interstitial H near the interface of SiO2 on Si(110), 1.5 Å into the Si from interface 1, bonded to 2 Si at charge +1, bonded to 1 Si at charge -1; HSE06 (remark: one site in one model; one charge is only metastable; this method missed its lab check); transition level above valence band of Si (+1/0) 1.30 eV; transition level below conduction band of Si (+1/0) -0.17 eV; transition level above valence band of amorphous SiO2 (+1/0) 4.83 eV; transition level below conduction band of amorphous SiO2 (+1/0) 2.64 eV
Si dangling bond (two Si and one O back bonds) near the interface of Al-doped HfO2/SiO2/Si(001), 0.5 Å from the bottom SiO2/Si(001) interface (interface 4), on the Si side; TASK (remark: one site in one model; one charge is only metastable; the same calculation in HSE06 failed its lab check); transition level above valence band of Si (+1/0) -0.16 eV
nitrogen vacancy near the Si4O5N2/Si(001) interface, layer: amorphous Si4O5N2, distance from interface 2: 1.0 Å, bonded atoms: 3 Si; HSE06 (remark: one site in one model; the defect moves or rebonds away from this site; this method missed its lab check); transition level above valence band of Si (+1/0) 0.47 eV; transition level below conduction band of Si (+1/0) 0.65 eV; transition level above valence band of amorphous Si4O5N2 (+1/0) 2.72 eV; transition level below conduction band of amorphous Si4O5N2 (+1/0) 3.28 eV
nitrogen vacancy near the Si3N4/Si(001) interface, layer: amorphous Si3N4, distance from interface 2: 3.3 Å, bonded atoms: 3 Si; r2SCAN (remark: one site in one model; one charge is only metastable; the same calculation in HSE06 missed its lab check); transition level above valence band of Si (0/-1) -0.21 eV
interstitial hydrogen near the HfO2/Si(001) heterointerface, 0.3 Å into the Si from interface 1, the upper (001) face of Si against HfO2, bonded to 1 O at charge +1, bonded to 2 Hf at charge -1; r2SCAN (remark: one site in one model; one charge is only metastable; its depth differs with its charge; the same calculation in HSE06 missed its lab check); transition level above valence band of Si (+1/-1) 1.09 eV